DFT results

- HfZrZn2Al [Amm2]: r²SCAN density of states at the Fermi energy 0.41 per eV per atom
- YMg5Pd2 [Immm]: r²SCAN 4d-projected electron count per Y site in the occupied bands 2.1, occupied Y 4d band center relative to the Fermi level -1.84 eV, 4d-projected electron count per Pd site in the occupied bands 9.6, occupied Pd 4d band center relative to the Fermi level -3.40 eV